Simulation summary

Task: estimate the r2SCAN result for Cs2O7P2Rb2 (space group C2/m).
Answer: hole effective mass at 7° from the a axis 6.4 m₀ and mh* along b 12 m₀